{"compound": "AlGeO3", "space_group": "P-31m", "method": "HSE06", "computed smallest direct gap [eV]": 3.92}
{"compound": "Ba2ZnAs2", "space_group": "Ibam", "method": "HSE06", "computed smallest direct gap [eV]": 1.36, "mass density [g cm⁻³]": 5.29, "signed distance to the hull of all other phases (positive above) [meV atom⁻¹]": -67}